- Zr2GaC (R3m, no. 160), (11-20) surface, 4.9 Å thick film: r2SCAN meta-GGA mean distance to the nearest neighbour 2.295 Å, distance between the film's outermost nuclei 3.323 Å, shortest distance between two atoms 2.136 Å
- CaLaIrCu (Amm2, no. 38): PET-OMat-S (machine-learned potential) bulk modulus 60 GPa